| compound | symmetry | case | theory | remark | result |
|---|---|---|---|---|---|
| 2-atom Al nucleus on H-terminated Si(111) (1 H per top Si) | - | most stable structure located, not reacted with the substrate | HSE06+D3(BJ)//r2SCAN+rVV10 | the same calculation in r2SCAN+rVV10 missed its lab check; rests on an intact structure that is metastable against reacting with the surface; the program warned about an electronic state | binding energy per atom against isolated adatoms (positive if bound) 0.34 eV; energy to detach one atom as an isolated adatom 0.68 eV |
| InF3 (01-12) | - | reaction In(CO)* + CO(g) → In(CO)2* at a top In atom (originally bonded to 6 F), cell area 1.17 nm² | HSE06-D3(BJ)//r2SCAN+rVV10 | not checked against measurements; a state may be metastable | reaction energy of the ligand's uptake 1.13 eV |
| clean Cu(111) surface versus an a-SiO2 surface with 4.1 OH groups per nm² | - | initial uptake of bis(diethylamino)silane with no inhibitor, at 10 Pa precursor | transition-state theory on rev-vdW-DF2//r2SCAN+rVV10 (no better than guessing on published processes) | this method missed its lab check on sticking probabilities; first steps on ideal surfaces, not a film's selectivity; one patch of a glass that a learned potential made; the reference surface relaxed to a lower form; the slab has a lower form; this approach missed its lab check on selectivity; uptake on Cu(111) may be too high | log10 of the uptake rate on Cu(111) over that on SiO2 (150 °C) 0.4; log10 of the uptake rate on Cu(111) over that on SiO2 (250 °C) 1.7; log10 of the uptake rate on Cu(111) over that on SiO2 (350 °C) 2.7 |
| *CHCCH → *CHCC + *H over Mo(111) | - | - | harmonic transition-state theory on optB88-vdW//rev-vdW-DF2 | the same calculation in rev-vdW-DF2 missed its lab check on barriers | log10 of the forward rate constant in s⁻¹ (200 °C) 7.1; log10 of the forward rate constant in s⁻¹ (300 °C) 8.2; log10 of the forward rate constant in s⁻¹ (400 °C) 9.0; log10 of the backward rate constant in s⁻¹ (300 °C, per site at unit coverages) 4.6 |
| HfO2:Y (Pca2₁, 6.25% cation-site substitution, 1.56% of O sites vacant for charge balance) | - | (001) layer strained biaxially by -3%, random alloy modelled by a single Hf30Y2O63 SQS, no domain walls, long axis as 1 and polarization direction as 3, fluorite taken as the nonpolar reference | LDA | not checked against measurements; functionals disagree widely | piezoelectric constant e33 -0.69 C/m² |
| cyclo[CH2CH2CH2CH2CH2] adsorbed on Al/Ni-terminated NiAl(110) | - | - | RPBE//rev-vdW-DF2 | the same calculation in rev-vdW-DF2 missed its lab check | adsorption energy (negative if bound) 0.24 eV; formation energy (against CH4(g) and H2(g)) 4.34 eV |
| RuAl | Pm-3m | Hf_Ru at the (112) APB, fault vector 1/2[11-1], slid laterally off the ideal configuration | r2SCAN | - | Bader charge of Hf (on the site nearest the fault plane) 1.34 e; distance from Hf to its nearest atom (on the site nearest the fault plane) 2.558 Å; Bader charge of Hf (far from the fault) 1.29 e; distance from Hf to its nearest atom (far from the fault) 2.753 Å; relaxation volume (far from the fault) 9.8 Å³ |
| polar orthorhombic (Pca21) Hf0.5Zr0.5O2 with Y on 6.25% of the cation sites and compensating vacancies on 1.56% of the O sites | - | (111) film at -1% biaxial strain, one quasi-random Hf15Zr15Y2O63 cell, uniform polarization reversal with oxygen crossing the cation planes, through Pbcm | PBEsol | not checked against measurements | switching barrier 144.2 meV per formula unit; energy of the reversed state relative to the start, with the dopants left in place 6.4 meV per formula unit; spontaneous polarization (half the charge switched along c) 65.7 μC/cm² |